Simulation summary

Compound & Symmetry & Theory & Result \\
\hline
La3CuSnS7 & P6_3 & DFT-r2SCAN & r2SCAN electronic dielectric constant 6.79 \\
Hf2Ag7 & I4/mmm & DFT-r2SCAN & formation energy from the elements -0.02 eV/atom \\
BiCoF6 & P4_2/mcm & r2SCAN+U & volumetric mass density 6.24 g/cm^3; decomposition energy (negative if stable) 53 meV per atom \\
PbBrCl (lead bromochloride) & P-62m & G0W0 with spin-orbit coupling & computed E_gap 3.63 eV \\
KCoF4 & Cmc21 & r2SCAN+U & volume 14.4 A^3/atom \\
CaFe4B4 & P4_2/n & DFT-r2SCAN & largest local moment 1.82 μB; magnetization 0.00 T; modulus of the electron spin polarization P(E_F) 0.0 %; energy of the lowest non-ferromagnetic order relative to the ferromagnetic state -99 meV per magnetic atom \\
BaFe(CO3)2 & R-3 & DFT-r2SCAN & largest local moment 3.42 μB; magnetization 0.00 T; energy of the lowest non-ferromagnetic order relative to the ferromagnetic state -17 meV per magnetic atom \\
BiBeCl5 & P2_1/c & r2SCAN+rVV10 & formation energy from the elements -1.37 eV/atom \\
Ruddlesden-Popper Sr3Mn2O7 & - & r2SCAN+rVV10 & computed E_gap 1.17 eV \\
BaSe & P63/mmc & diffusion Monte Carlo on cohesion (with LDA's fixed nodes, against r2SCAN+rVV10) & DMC correction to the cohesive energy -0.20 eV/atom \\
TmAgF4 & P21/m & DFT-r2SCAN & volume 12.6 A^3/atom \\
LiAuO2 & C2/m & DFT-PBE & formation energy from the elements -0.84 eV/atom \\